Relaxed structures from a DFT study of these cases:
- (cyclopentadienyl)trimethoxohafnium adsorbed on a full inhibitor layer of acetylacetone (enol) (bound by Hacac → C5H7O2* + ½ H2; 2.7 per nm²) on bare Cu(111)
- the reaction HfCp(OMe)3 → Hf(C5H5)(OMe)2* + OMe* (HfCp(OMe)3 = (cyclopentadienyl)trimethoxohafnium) at a full inhibitor layer of acetylacetone (enol) (bound by Hacac → C5H7O2* + ½ H2; 2.7 per nm²) on bare Cu(111)
- the reaction [C5H7O2]* + HfCp(OMe)3 → OMe* + [C5H7O2]Hf(C5H5)(OMe)2* (HfCp(OMe)3 = (cyclopentadienyl)trimethoxohafnium) at a full inhibitor layer of acetylacetone (enol) (bound by Hacac → C5H7O2* + ½ H2; 2.7 per nm²) on bare Cu(111)
- (cyclopentadienyl)trimethoxohafnium adsorbed on a full inhibitor layer of acetylacetone (enol) (bound by Hacac → C5H7O2* + ½ H2; 2.7 per nm²), less one molecule per cell, on bare Cu(111)
- the reaction HfCp(OMe)3 → Hf(C5H5)(OMe)2* + OMe* (HfCp(OMe)3 = (cyclopentadienyl)trimethoxohafnium) at a full inhibitor layer of acetylacetone (enol) (bound by Hacac → C5H7O2* + ½ H2; 2.7 per nm²), less one molecule per cell, on bare Cu(111)

They can include metastable forms and reference structures, such as a clean host or a free molecule. Learned potentials proposed many of the starting structures, and made any amorphous part.

A slab (C28Cu108H42HfO11), relaxed in r2SCAN+rVV10 with the first 54 atoms held:
190
Lattice="13.0813 0 0 -6.5407 11.3288 0 0 0 27.5" pbc="T T F"
Cu 2.907 0 6
Cu 7.267 0 6
Cu 11.628 0 6
Cu 0.727 1.259 6
Cu 5.087 1.259 6
Cu 9.448 1.259 6
Cu -1.454 2.518 6
Cu 2.907 2.518 6
Cu 7.267 2.518 6
Cu 0.727 3.776 6
Cu 5.087 3.776 6
Cu 9.448 3.776 6
Cu -1.454 5.035 6
Cu 2.907 5.035 6
Cu 7.267 5.035 6
Cu -3.634 6.294 6
Cu 0.727 6.294 6
Cu 5.087 6.294 6
Cu -1.454 7.553 6
Cu 2.907 7.553 6
Cu 7.267 7.553 6
Cu -3.634 8.811 6
Cu 0.727 8.811 6
Cu 5.087 8.811 6
Cu -5.814 10.07 6
Cu -1.453 10.07 6
Cu 2.907 10.07 6
Cu 1.454 0 8.055
Cu 5.814 0 8.055
Cu 10.174 0 8.055
Cu -0.727 1.259 8.055
Cu 3.634 1.259 8.055
Cu 7.994 1.259 8.055
Cu 1.454 2.518 8.055
Cu 5.814 2.518 8.055
Cu 10.174 2.518 8.055
Cu -0.727 3.776 8.055
Cu 3.634 3.776 8.055
Cu 7.994 3.776 8.055
Cu -2.907 5.035 8.055
Cu 1.454 5.035 8.055
Cu 5.814 5.035 8.055
Cu -0.727 6.294 8.055
Cu 3.634 6.294 8.055
Cu 7.994 6.294 8.055
Cu -2.907 7.553 8.055
Cu 1.454 7.553 8.055
Cu 5.814 7.553 8.055
Cu -5.087 8.811 8.055
Cu -0.727 8.811 8.055
Cu 3.634 8.811 8.055
Cu -2.907 10.07 8.055
Cu 1.454 10.07 8.055
Cu 5.814 10.07 8.055
Cu 2.17 1.246 10.113
Cu 6.551 1.261 10.089
Cu 10.905 1.267 10.1
Cu -0.019 2.502 10.118
Cu 4.333 2.506 10.087
Cu 8.709 2.515 10.102
Cu 10.892 3.746 10.141
Cu 2.167 3.752 10.081
Cu 6.548 3.763 10.107
Cu -0.002 5.014 10.087
Cu 4.367 5.037 10.102
Cu 8.712 5.025 10.102
Cu -2.195 6.278 10.088
Cu 2.175 6.294 10.088
Cu 6.519 6.283 10.132
Cu -0.008 7.538 10.077
Cu 4.36 7.532 10.118
Cu 8.712 7.538 10.101
Cu -2.189 8.813 10.101
Cu 2.179 8.8 10.097
Cu 6.545 8.807 10.149
Cu 4.349 10.047 10.085
Cu -4.377 10.056 10.113
Cu -0.025 10.063 10.099
Cu -2.185 11.313 10.085
Cu 2.181 11.302 10.091
Cu 6.55 11.308 10.12
Cu 2.918 0.013 12.088
Cu 0.689 1.2 12.125
Cu 9.436 1.211 12.077
Cu 5.108 1.263 12.086
Cu 5.066 3.741 12.101
Cu 0.705 3.812 12.109
Cu 9.481 3.767 12.141
Cu -1.444 5.034 12.116
Cu 2.889 5.018 12.068
Cu 7.203 4.976 12.112
Cu -3.57 6.278 12.127
Cu 0.711 6.281 12.12
Cu -1.451 7.532 12.101
Cu 2.841 7.497 12.117
Cu 7.262 7.558 12.145
Cu -3.636 8.762 12.111
Cu 0.685 8.8 12.094
Cu 5.117 8.804 12.115
Cu 0.717 11.307 12.118
Cu 5.061 11.32 12.067
Cu 2.956 2.517 12.154
Cu 7.24 2.452 12.186
Cu 5.042 6.272 12.238
Cu -1.419 10.065 12.174
Cu 2.862 10.09 12.151
Cu 11.621 2.5 12.257
Cu -5.808 10.064 12.261
O 3.641 8.811 13.642
O 1.47 2.429 13.657
O 8.005 6.129 13.663
O -2.917 10.219 13.734
O 8.289 3.337 13.827
O 11.704 2.281 14.293
O 4.839 6.244 14.292
O -5.834 10.203 14.29
H 5.297 0.705 14.626
H 2.046 6.738 14.766
C 1.548 2.631 14.933
C 8.074 6.044 14.948
C 0.983 6.847 14.92
C 3.758 8.98 14.924
C -2.92 10.777 14.904
H 3.986 11.085 14.93
H 3.662 2.395 15.036
H 3.103 4.051 15.005
H 0.257 4.743 14.96
C 0.039 5.795 15.023
C 8.06 3.558 15.059
C 0.287 8.07 15.097
H 0.735 9.052 15.081
H 2.333 10.55 15.075
C -1.23 6.364 15.271
C -1.08 7.77 15.311
H -4.213 7.98 15.269
C -0.904 2.425 15.448
C 2.888 3.06 15.428
H -2.155 5.817 15.395
C 4.648 6.688 15.449
H 7.135 7.87 15.438
C 3.352 10.332 15.415
H -0.853 10.51 15.373
C -5.385 10.568 15.405
C -1.6 11.305 15.369
H 8.16 1.478 15.53
H -1.871 8.481 15.495
C 8.101 4.835 15.641
C 8.069 7.348 15.67
C -4.04 10.904 15.709
H 6.584 2.228 15.765
C 0.464 2.559 15.794
C 4.2 7.997 15.788
C 7.662 2.378 15.893
H 5.831 11.201 16.221
H 5.312 4.82 16.259
H 4.889 0.442 16.353
H 10.577 3.434 16.426
H 10.48 1.686 16.518
H 2.941 3.119 16.513
H 3.415 10.427 16.499
C 6.704 10.632 16.538
C 11.173 2.527 16.572
C 4.874 5.751 16.611
H 8.011 4.889 16.719
H 8.182 7.242 16.748
H -3.869 11.322 16.693
H 0.678 2.738 16.84
H 4.158 8.227 16.847
H 6.359 9.617 16.756
H 7.861 2.529 16.954
H 3.91 5.556 17.092
H 0.847 10.396 17.228
Hf 0.241 6.831 17.294
H 5.527 6.207 17.36
H -5.962 11.075 17.442
H -1.445 2.56 17.557
H -3.114 5.717 17.65
O 1.631 5.577 17.843
O 0.741 8.519 18.077
C 0.817 9.901 18.208
O -1.263 6.275 18.352
H 2.378 3.806 18.577
C -2.595 5.948 18.587
H 1.72 10.185 18.76
H -0.051 10.288 18.755
C 1.979 4.767 18.926
H -3.119 6.778 19.075
H -2.664 5.071 19.24
H 2.751 5.246 19.538
H 1.115 4.559 19.57

A slab (C28Cu108H42HfO11), relaxed in r2SCAN+rVV10 with the first 54 atoms held:
190
Lattice="13.0813 0 0 -6.5407 11.3288 0 0 0 27.5" pbc="T T F"
Cu 2.907 0 6
Cu 7.267 0 6
Cu 11.628 0 6
Cu 0.727 1.259 6
Cu 5.087 1.259 6
Cu 9.448 1.259 6
Cu -1.454 2.518 6
Cu 2.907 2.518 6
Cu 7.267 2.518 6
Cu 0.727 3.776 6
Cu 5.087 3.776 6
Cu 9.448 3.776 6
Cu -1.454 5.035 6
Cu 2.907 5.035 6
Cu 7.267 5.035 6
Cu -3.634 6.294 6
Cu 0.727 6.294 6
Cu 5.087 6.294 6
Cu -1.454 7.553 6
Cu 2.907 7.553 6
Cu 7.267 7.553 6
Cu -3.634 8.811 6
Cu 0.727 8.811 6
Cu 5.087 8.811 6
Cu -5.814 10.07 6
Cu -1.453 10.07 6
Cu 2.907 10.07 6
Cu 1.454 0 8.055
Cu 5.814 0 8.055
Cu 10.174 0 8.055
Cu -0.727 1.259 8.055
Cu 3.634 1.259 8.055
Cu 7.994 1.259 8.055
Cu 1.454 2.518 8.055
Cu 5.814 2.518 8.055
Cu 10.174 2.518 8.055
Cu -0.727 3.776 8.055
Cu 3.634 3.776 8.055
Cu 7.994 3.776 8.055
Cu -2.907 5.035 8.055
Cu 1.454 5.035 8.055
Cu 5.814 5.035 8.055
Cu -0.727 6.294 8.055
Cu 3.634 6.294 8.055
Cu 7.994 6.294 8.055
Cu -2.907 7.553 8.055
Cu 1.454 7.553 8.055
Cu 5.814 7.553 8.055
Cu -5.087 8.811 8.055
Cu -0.727 8.811 8.055
Cu 3.634 8.811 8.055
Cu -2.907 10.07 8.055
Cu 1.454 10.07 8.055
Cu 5.814 10.07 8.055
Cu 2.17 1.244 10.111
Cu 6.55 1.262 10.09
Cu 10.906 1.267 10.099
Cu -0.018 2.504 10.12
Cu 4.334 2.506 10.086
Cu 8.709 2.515 10.1
Cu 10.893 3.747 10.14
Cu 2.164 3.752 10.084
Cu 6.548 3.763 10.107
Cu -0.003 5.014 10.09
Cu 4.366 5.037 10.104
Cu 8.712 5.025 10.102
Cu -2.195 6.277 10.091
Cu 2.176 6.294 10.088
Cu 6.519 6.282 10.133
Cu -0.01 7.536 10.075
Cu 4.36 7.53 10.117
Cu 8.712 7.537 10.103
Cu -2.188 8.811 10.104
Cu 2.18 8.799 10.096
Cu 6.545 8.805 10.147
Cu 4.349 10.046 10.085
Cu -4.377 10.056 10.114
Cu -0.026 10.063 10.097
Cu -2.187 11.314 10.085
Cu 2.18 11.302 10.09
Cu 6.549 11.308 10.117
Cu 2.919 0.013 12.093
Cu 0.688 1.198 12.118
Cu 9.436 1.21 12.076
Cu 5.106 1.262 12.091
Cu 2.955 2.518 12.147
Cu 5.066 3.74 12.1
Cu 0.701 3.819 12.122
Cu 9.483 3.767 12.136
Cu -1.443 5.035 12.123
Cu 2.887 5.018 12.073
Cu 7.204 4.977 12.113
Cu -3.571 6.277 12.13
Cu 0.713 6.279 12.118
Cu -1.451 7.53 12.109
Cu 2.842 7.494 12.118
Cu 7.261 7.557 12.148
Cu -3.635 8.764 12.112
Cu 0.684 8.798 12.084
Cu 5.115 8.802 12.113
Cu 2.861 10.09 12.149
Cu 0.716 11.307 12.118
Cu 5.06 11.319 12.067
Cu 7.239 2.449 12.184
Cu 5.042 6.271 12.238
Cu -1.423 10.07 12.167
Cu 11.62 2.498 12.255
Cu -5.81 10.062 12.254
O 1.46 2.422 13.641
O 3.632 8.806 13.639
O 8.002 6.132 13.672
O 8.282 3.352 13.81
O -2.93 10.219 13.752
O 11.692 2.293 14.291
O 4.835 6.23 14.293
O -5.858 10.203 14.28
H 5.398 0.496 14.685
H 0.568 9.02 14.691
H 3.665 2.293 14.943
C 1.551 2.549 14.925
H 2.012 6.763 14.882
C 0.178 8.031 14.892
C 3.731 8.966 14.924
C -2.944 10.737 14.94
H 3.85 11.081 14.915
C 8.062 3.554 15.047
C 8.045 6.038 14.957
C 0.94 6.841 14.984
H 3.121 3.946 15.109
C -1.181 7.699 15.13
H -2.014 8.384 15.126
H 2.233 10.454 15.133
C 0.051 5.776 15.275
C -0.904 2.375 15.445
C 2.909 2.916 15.428
H 0.328 4.744 15.418
C -1.254 6.305 15.364
C 4.629 6.676 15.446
H 7.079 7.86 15.396
H -4.262 7.969 15.359
C 3.277 10.296 15.427
C -5.419 10.543 15.406
H 8.224 1.478 15.5
C -1.621 11.209 15.46
C 8.084 4.824 15.643
H -2.157 5.745 15.567
H -0.956 10.358 15.631
H 6.617 2.166 15.707
C 7.991 7.334 15.69
C -4.074 10.854 15.733
C 0.471 2.457 15.787
C 4.182 7.985 15.785
C 7.686 2.354 15.863
H 5.757 11.094 16.188
H 5.246 4.792 16.263
H 4.828 0.443 16.388
H 10.486 1.613 16.512
H 2.997 2.848 16.512
H 10.593 3.363 16.468
H 3.373 10.395 16.508
C 6.659 10.59 16.53
C 11.184 2.449 16.583
C 4.844 5.74 16.613
H 7.989 4.867 16.721
H -3.909 11.238 16.732
H 0.695 2.553 16.842
H 8.029 7.217 16.772
H 4.128 8.209 16.844
H 6.374 9.565 16.785
H 7.856 2.499 16.93
H 3.892 5.584 17.127
H 0.858 11.031 17.156
H 5.529 6.183 17.341
Hf 0.095 7.3 17.296
H -6.037 11.085 17.421
H 11.657 2.449 17.564
H -3.146 5.887 17.733
O 0.567 9.098 17.794
H 1.987 4.209 18.06
O 1.468 6.2 18.111
C 0.77 10.441 18.075
O -1.446 6.866 18.36
C -2.725 6.384 18.616
H 1.691 10.579 18.655
H -0.063 10.847 18.66
C 1.757 5.01 18.775
H -3.397 7.202 18.902
H 0.912 4.68 19.392
H 2.626 5.139 19.429
H -2.703 5.661 19.439

A slab (C28Cu108H42HfO11), relaxed in r2SCAN+rVV10 with the first 54 atoms held:
190
Lattice="13.0813 0 0 -6.5407 11.3288 0 0 0 27.5" pbc="T T F"
Cu 2.907 0 6
Cu 7.267 0 6
Cu 11.628 0 6
Cu 0.727 1.259 6
Cu 5.087 1.259 6
Cu 9.448 1.259 6
Cu -1.454 2.518 6
Cu 2.907 2.518 6
Cu 7.267 2.518 6
Cu 0.727 3.776 6
Cu 5.087 3.776 6
Cu 9.448 3.776 6
Cu -1.454 5.035 6
Cu 2.907 5.035 6
Cu 7.267 5.035 6
Cu -3.634 6.294 6
Cu 0.727 6.294 6
Cu 5.087 6.294 6
Cu -1.454 7.553 6
Cu 2.907 7.553 6
Cu 7.267 7.553 6
Cu -3.634 8.811 6
Cu 0.727 8.811 6
Cu 5.087 8.811 6
Cu -5.814 10.07 6
Cu -1.453 10.07 6
Cu 2.907 10.07 6
Cu 1.454 0 8.055
Cu 5.814 0 8.055
Cu 10.174 0 8.055
Cu -0.727 1.259 8.055
Cu 3.634 1.259 8.055
Cu 7.994 1.259 8.055
Cu 1.454 2.518 8.055
Cu 5.814 2.518 8.055
Cu 10.174 2.518 8.055
Cu -0.727 3.776 8.055
Cu 3.634 3.776 8.055
Cu 7.994 3.776 8.055
Cu -2.907 5.035 8.055
Cu 1.454 5.035 8.055
Cu 5.814 5.035 8.055
Cu -0.727 6.294 8.055
Cu 3.634 6.294 8.055
Cu 7.994 6.294 8.055
Cu -2.907 7.553 8.055
Cu 1.454 7.553 8.055
Cu 5.814 7.553 8.055
Cu -5.087 8.811 8.055
Cu -0.727 8.811 8.055
Cu 3.634 8.811 8.055
Cu -2.907 10.07 8.055
Cu 1.454 10.07 8.055
Cu 5.814 10.07 8.055
Cu 2.175 1.245 10.107
Cu 6.552 1.262 10.093
Cu 10.906 1.268 10.099
Cu -0.015 2.505 10.113
Cu 4.339 2.504 10.091
Cu 8.715 2.52 10.09
Cu 10.902 3.748 10.133
Cu 2.171 3.752 10.081
Cu 6.551 3.765 10.093
Cu -0.005 5.022 10.083
Cu 4.366 5.04 10.099
Cu 8.72 5.037 10.117
Cu -2.211 6.282 10.117
Cu 2.175 6.295 10.09
Cu 6.516 6.271 10.125
Cu -0.012 7.534 10.082
Cu 4.356 7.532 10.116
Cu 8.723 7.536 10.113
Cu -2.18 8.821 10.127
Cu 2.179 8.801 10.099
Cu 6.532 8.811 10.099
Cu 4.343 10.05 10.085
Cu -4.362 10.055 10.083
Cu -0.026 10.066 10.108
Cu -6.532 11.32 10.101
Cu -2.177 11.311 10.105
Cu 2.183 11.303 10.092
Cu 2.954 0.011 12.088
Cu 0.675 1.205 12.114
Cu 9.447 1.22 12.082
Cu 5.11 1.262 12.1
Cu 5.069 3.747 12.082
Cu 0.711 3.803 12.092
Cu 9.504 3.753 12.115
Cu -1.449 5.037 12.113
Cu 2.894 5.013 12.069
Cu 7.216 5.056 12.12
Cu 0.715 6.275 12.124
Cu -1.453 7.534 12.114
Cu 2.853 7.495 12.117
Cu 7.238 7.541 12.087
Cu -3.613 8.765 12.115
Cu 0.695 8.791 12.086
Cu 5.114 8.807 12.115
Cu 7.234 10.042 12.141
Cu 0.735 11.315 12.111
Cu 5.07 11.315 12.074
Cu 2.954 2.514 12.155
Cu 7.252 2.453 12.151
Cu 9.446 6.277 12.241
Cu 2.868 10.091 12.161
Cu 11.627 2.5 12.27
Cu 5.058 6.278 12.252
Cu -1.435 10.06 12.253
O 7.998 3.787 13.616
O -4.386 10.189 13.643
O 1.561 2.279 13.686
O 3.62 8.799 13.677
O 8.83 6.522 14.214
O -1.269 2.322 14.323
O 4.758 6.171 14.285
O -1.576 10.463 14.276
H 0.731 4.663 14.809
H 2.179 6.916 14.773
H 4.185 11.091 14.811
C 8.009 3.705 14.909
C 0.341 5.663 14.888
C 1.107 6.857 14.88
C 3.899 8.99 14.928
C -4.511 10.391 14.917
H 6.616 11.181 14.908
H 8.41 1.632 15.028
H 3.754 2.035 15.043
C 1.666 2.441 14.966
H 6.709 2.045 15.102
H 3.329 3.737 15.05
C -1.014 6.008 15.11
C 0.219 7.944 15.081
H 0.485 8.991 15.107
H 6.69 9.442 15.112
H -1.848 5.321 15.162
C -1.089 7.42 15.218
H 2.573 10.611 15.286
C 8.486 6.129 15.357
C 4.694 6.655 15.441
H -1.994 7.993 15.359
C -5.916 10.38 15.414
C 3.633 10.372 15.431
C -2.064 10.659 15.414
C -0.792 2.41 15.483
C 7.701 2.35 15.456
C 3.042 2.757 15.455
C 8.227 4.786 15.742
C 0.582 2.435 15.832
C 4.389 8.006 15.771
C -3.439 10.614 15.764
H -0.121 11.197 16.129
H 10.506 3.222 16.333
H 5.442 4.83 16.271
H 7.29 7.613 16.275
H -4.075 7.995 16.291
C 8.288 7.184 16.414
H 7.74 2.31 16.544
H 3.108 2.788 16.541
H -5.992 10.51 16.493
H 3.903 10.497 16.479
C -1.095 10.94 16.541
C 11.29 2.515 16.612
C 4.89 5.709 16.598
H 10.807 1.544 16.753
H 8.08 4.609 16.8
H 4.491 8.278 16.815
H -3.677 10.796 16.806
H 0.81 2.583 16.88
H 3.898 5.402 16.949
H 5.09 0.418 17.186
Hf 0.262 6.586 17.223
H -0.985 10.046 17.164
H 5.403 6.188 17.434
H 8.341 6.78 17.424
H 1.6 9.978 17.47
H -1.335 2.821 17.554
O 1.63 5.246 17.643
H 10.058 5.126 17.925
O 0.874 8.169 18.132
O -1.207 6.008 18.31
C 1.581 9.344 18.363
H 2.252 3.553 18.632
H 2.618 9.124 18.644
C 1.985 4.598 18.834
C -2.422 5.501 18.76
H 1.119 9.914 19.177
H 2.853 5.082 19.296
H -2.993 6.278 19.28
H -2.255 4.675 19.459
H 1.165 4.602 19.564

A slab (C20Cu108H28O8), relaxed in r2SCAN+rVV10 with the first 54 atoms held:
164
Lattice="13.0813 0 0 -6.5407 11.3288 0 0 0 25" pbc="T T F"
Cu 2.907 0 6
Cu 7.267 0 6
Cu 11.628 0 6
Cu 0.727 1.259 6
Cu 5.087 1.259 6
Cu 9.448 1.259 6
Cu -1.454 2.518 6
Cu 2.907 2.518 6
Cu 7.267 2.518 6
Cu 0.727 3.776 6
Cu 5.087 3.776 6
Cu 9.448 3.776 6
Cu -1.454 5.035 6
Cu 2.907 5.035 6
Cu 7.267 5.035 6
Cu -3.634 6.294 6
Cu 0.727 6.294 6
Cu 5.087 6.294 6
Cu -1.454 7.553 6
Cu 2.907 7.553 6
Cu 7.267 7.553 6
Cu -3.634 8.811 6
Cu 0.727 8.811 6
Cu 5.087 8.811 6
Cu -5.814 10.07 6
Cu -1.453 10.07 6
Cu 2.907 10.07 6
Cu 1.454 0 8.056
Cu 5.814 0 8.056
Cu 10.174 0 8.056
Cu -0.727 1.259 8.056
Cu 3.634 1.259 8.056
Cu 7.994 1.259 8.056
Cu 1.454 2.518 8.056
Cu 5.814 2.518 8.056
Cu 10.174 2.518 8.056
Cu -0.727 3.776 8.056
Cu 3.634 3.776 8.056
Cu 7.994 3.776 8.056
Cu -2.907 5.035 8.056
Cu 1.454 5.035 8.056
Cu 5.814 5.035 8.056
Cu -0.727 6.294 8.056
Cu 3.634 6.294 8.056
Cu 7.994 6.294 8.056
Cu -2.907 7.553 8.056
Cu 1.454 7.553 8.056
Cu 5.814 7.553 8.056
Cu -5.087 8.811 8.056
Cu -0.727 8.811 8.056
Cu 3.634 8.811 8.056
Cu -2.907 10.07 8.056
Cu 1.454 10.07 8.056
Cu 5.814 10.07 8.056
Cu 2.171 1.237 10.079
Cu 10.907 1.231 10.11
Cu 6.546 1.257 10.098
Cu -0.002 2.496 10.085
Cu 4.36 2.497 10.067
Cu 8.705 2.513 10.097
Cu 2.17 3.78 10.1
Cu 6.542 3.762 10.096
Cu 10.879 3.76 10.09
Cu -0.002 5.04 10.094
Cu 4.328 5.016 10.102
Cu 8.711 5.028 10.125
Cu -2.206 6.275 10.094
Cu 2.173 6.267 10.123
Cu 6.543 6.285 10.109
Cu 0.016 7.542 10.107
Cu 4.344 7.537 10.069
Cu -2.194 8.805 10.12
Cu 2.166 8.799 10.087
Cu 6.543 8.804 10.094
Cu -0.013 10.038 10.138
Cu -4.368 10.055 10.136
Cu 4.365 10.076 10.098
Cu -2.192 11.302 10.121
Cu 2.167 11.32 10.067
Cu 6.527 11.308 10.126
Cu 8.724 7.542 10.154
Cu 2.951 0.056 12.142
Cu 9.44 1.222 12.091
Cu 0.698 1.295 12.108
Cu 5.099 1.267 12.115
Cu 2.925 2.531 12.06
Cu 11.619 2.505 12.117
Cu 0.701 3.746 12.107
Cu 9.491 3.722 12.132
Cu 5.061 3.753 12.092
Cu -1.431 4.985 12.11
Cu 7.197 5.045 12.138
Cu 5.05 6.27 12.102
Cu -1.426 7.49 12.061
Cu 2.925 7.542 12.086
Cu 5.026 8.777 12.075
Cu 2.89 10.079 12.076
Cu 7.197 10.055 12.137
Cu 0.737 11.324 12.127
Cu 7.234 2.457 12.173
Cu 2.9 5.004 12.243
Cu 0.709 6.234 12.172
Cu 9.481 6.231 12.188
Cu 7.173 7.496 12.151
Cu -3.585 8.788 12.175
Cu 0.736 8.82 12.197
Cu -1.399 10.094 12.21
Cu 5.046 11.32 12.246
O 1.626 0.202 13.719
O 7.976 3.72 13.678
O 7.994 8.595 13.663
O 1.357 7.668 13.857
O -2.434 9.35 13.872
O 2.568 5.081 14.228
O 9.491 6.088 14.171
O 5.433 11.06 14.219
H 2.977 9.892 14.722
C 1.561 0.831 14.847
H 2.93 2.435 14.762
C 2.127 7.955 14.849
C 8.238 3.518 14.935
C 8.025 8.619 14.947
H 7.857 1.431 14.978
H 5.061 4.677 14.991
H 1.242 9.899 15.024
H 3.683 0.873 15.066
C 3.222 5.714 15.109
C -2.697 9.388 15.117
C 12.185 0.551 15.162
H 10.462 1.758 15.162
C 9.832 5.425 15.184
H -1.2 5.947 15.229
C 2.818 1.489 15.314
H 6.606 7.109 15.324
H 5.937 8.734 15.268
C 2.172 9.392 15.279
H 6.48 2.427 15.405
C 7.563 2.328 15.539
C 2.983 7.051 15.481
C 0.378 1.004 15.557
C 6.786 8.145 15.629
H -1.088 10.683 15.625
C 9.14 4.279 15.657
C -3.942 9.05 15.669
C 4.353 4.974 15.774
C 10.98 1.1 15.871
C -2.037 5.902 15.935
H -0.797 8.988 15.967
C -1.556 9.775 16.013
H 10.289 0.295 16.125
H 3.975 4.055 16.225
H -2.211 6.919 16.292
H 3.591 7.452 16.281
H 2.389 9.493 16.343
H 0.432 1.624 16.443
H 2.795 1.713 16.381
H 4.873 5.563 16.526
H 7.799 2.2 16.594
H 9.394 3.925 16.648
H 6.852 8.204 16.714
H -4.032 9.082 16.747
H 11.232 1.678 16.759
H -1.771 5.257 16.771
H -1.861 9.923 17.047

A slab (C28Cu108H42HfO11), relaxed in r2SCAN+rVV10 with the first 54 atoms held:
190
Lattice="13.0813 0 0 -6.5407 11.3288 0 0 0 27.5" pbc="T T F"
Cu 2.907 0 6
Cu 7.267 0 6
Cu 11.628 0 6
Cu 0.727 1.259 6
Cu 5.087 1.259 6
Cu 9.448 1.259 6
Cu -1.454 2.518 6
Cu 2.907 2.518 6
Cu 7.267 2.518 6
Cu 0.727 3.776 6
Cu 5.087 3.776 6
Cu 9.448 3.776 6
Cu -1.454 5.035 6
Cu 2.907 5.035 6
Cu 7.267 5.035 6
Cu -3.634 6.294 6
Cu 0.727 6.294 6
Cu 5.087 6.294 6
Cu -1.454 7.553 6
Cu 2.907 7.553 6
Cu 7.267 7.553 6
Cu -3.634 8.811 6
Cu 0.727 8.811 6
Cu 5.087 8.811 6
Cu -5.814 10.07 6
Cu -1.453 10.07 6
Cu 2.907 10.07 6
Cu 1.454 0 8.055
Cu 5.814 0 8.055
Cu 10.174 0 8.055
Cu -0.727 1.259 8.055
Cu 3.634 1.259 8.055
Cu 7.994 1.259 8.055
Cu 1.454 2.518 8.055
Cu 5.814 2.518 8.055
Cu 10.174 2.518 8.055
Cu -0.727 3.776 8.055
Cu 3.634 3.776 8.055
Cu 7.994 3.776 8.055
Cu -2.907 5.035 8.055
Cu 1.454 5.035 8.055
Cu 5.814 5.035 8.055
Cu -0.727 6.294 8.055
Cu 3.634 6.294 8.055
Cu 7.994 6.294 8.055
Cu -2.907 7.553 8.055
Cu 1.454 7.553 8.055
Cu 5.814 7.553 8.055
Cu -5.087 8.811 8.055
Cu -0.727 8.811 8.055
Cu 3.634 8.811 8.055
Cu -2.907 10.07 8.055
Cu 1.454 10.07 8.055
Cu 5.814 10.07 8.055
Cu 0.007 0.001 10.14
Cu 2.162 1.242 10.126
Cu 6.544 1.258 10.098
Cu 10.896 1.258 10.098
Cu -0.012 2.496 10.115
Cu 4.34 2.495 10.091
Cu 8.701 2.498 10.09
Cu -2.158 3.768 10.13
Cu 2.181 3.754 10.084
Cu 6.546 3.765 10.125
Cu -0.015 5.043 10.094
Cu 4.359 5.027 10.065
Cu 8.702 5.022 10.097
Cu -2.191 6.279 10.116
Cu 2.158 6.286 10.107
Cu 6.549 6.268 10.121
Cu -0.011 7.543 10.099
Cu 4.355 7.544 10.07
Cu 8.713 7.55 10.11
Cu -2.182 8.796 10.143
Cu 2.177 8.796 10.079
Cu 6.543 8.805 10.122
Cu -4.377 10.058 10.097
Cu -0.023 10.061 10.105
Cu 4.35 10.059 10.072
Cu -2.191 11.299 10.105
Cu 2.174 11.308 10.075
Cu 0.741 3.803 12.042
Cu 5.1 1.247 12.089
Cu 9.425 1.214 12.109
Cu 9.454 3.719 12.066
Cu 5.024 3.771 12.076
Cu 2.91 5.033 12.111
Cu 5.036 6.289 12.084
Cu 9.442 6.261 12.105
Cu -1.462 7.572 12.148
Cu 2.917 7.555 12.131
Cu -3.638 8.774 12.129
Cu 0.774 8.825 12.094
Cu 5.046 8.795 12.121
Cu 2.899 10.052 12.119
Cu -3.604 11.304 12.102
Cu 0.746 11.316 12.129
Cu 5.036 11.274 12.096
Cu 0.688 1.269 12.21
Cu 2.928 2.512 12.163
Cu 7.262 2.451 12.196
Cu 11.585 2.481 12.204
Cu -1.49 4.965 12.201
Cu 7.224 4.988 12.198
Cu 0.806 6.3 12.171
Cu 7.197 7.569 12.152
Cu -1.401 10.086 12.209
Cu 7.193 10.062 12.192
O -0.687 6.324 13.513
O -4.481 10.052 13.724
O 8.007 6.323 13.76
O 2.006 1.803 13.89
O 7.023 3.707 13.906
O -0.765 1.99 14.051
O -1.778 9.55 14.099
H 4.268 5.395 14.706
H 4.03 3.004 14.804
H 5.661 6.473 14.807
H 2.483 10.842 14.79
H -2.13 4.112 14.947
C -0.413 6.572 14.888
H 4.791 8.646 14.891
H 0.251 0.089 15.008
C 1.963 2.519 14.953
C -0.514 2.752 15.042
C 8.367 6.086 14.974
H 0.027 7.566 15.011
C -4.425 10.408 14.968
C 7.574 3.727 15.056
H -3.37 7.731 15.08
H 8.005 1.672 15.232
C -1.954 10.188 15.182
H 4.199 10.973 15.151
H 0.289 5.822 15.269
H -0.048 11.072 15.271
C 4.862 6.015 15.389
C 0.78 2.987 15.534
H -1.337 6.526 15.472
C 3.283 2.842 15.587
C 8.202 4.853 15.605
C 4.06 8.363 15.639
H 6.746 9.778 15.631
C -5.738 10.696 15.617
C 3.23 10.732 15.589
C -1.691 3.423 15.68
C -4.106 7.228 15.713
C -3.233 10.526 15.674
C 7.516 2.449 15.828
H 6.473 2.143 15.938
H 10.622 2.677 15.897
H 8.192 7.96 15.929
C 3.972 7.031 16.015
C -0.728 10.556 15.956
C 3.162 9.333 16.11
H 3.61 1.974 16.169
H 3.231 3.713 16.237
H 5.281 5.355 16.152
H -0.205 9.659 16.304
H 9.518 0.104 16.386
H 0.874 3.609 16.415
H -1.436 3.976 16.583
H 8.59 4.761 16.611
H -5.632 11.069 16.635
H -3.652 6.921 16.653
H -3.294 10.918 16.681
H 7.986 2.515 16.808
H -0.941 11.19 16.818
O 3.133 6.58 16.887
O 2.244 9.078 16.946
H -1.91 8.33 17.352
O 0.042 7.967 17.836
H 2.424 4.321 18.091
C -1.31 7.851 18.136
H -1.627 6.8 18.206
Hf 1.862 7.456 18.333
H -0.157 4.952 18.423
C 2.02 4.95 18.866
H 3.868 10.343 18.887
C 0.666 5.286 19.038
H -1.554 8.34 19.087
H 2.144 10.716 19.055
O 2.689 8.771 19.527
C 2.972 10.141 19.487
C 2.775 5.635 19.849
H 3.847 5.596 19.971
C 0.574 6.167 20.148
H -0.33 6.618 20.527
H 3.156 10.507 20.503
C 1.87 6.359 20.657
H 2.139 7.018 21.467
